[SevenNet-l3i5 (machine-learned potential)] MgZnC [P3m1], 3 + 3 superlattice: atomic volume = 12.1 Å^3/atom